When the Hacac(enol)/clean TiC(100) adsorption system (coverage 0.82 per nm², intact) is calculated with r²SCAN+rVV10 (remark: a bond of the surface opens), the shortest C(adsorbate)-Ti(surface) bond length is 2.67 angstrom, the shortest O(adsorbate)-Ti(surface) bond length is 2.28 angstrom, the shortest adsorbate C–surface C bond length is 1.48 angstrom, the largest change in carbon-oxygen bond length on adsorption is 0.173 angstrom, the maximum adsorption-induced C–C bond length change is 0.135 angstrom and the largest change in oxygen-hydrogen bond length on adsorption is -0.061 angstrom.